Within r²SCAN+SOC, orthorhombic Nb2V2CN3 in Imm2 (remark: doubtful) is found to have a mean density of states in a window of roughly ±0.4 eV centred on EF of 0.423 states/eV per atom.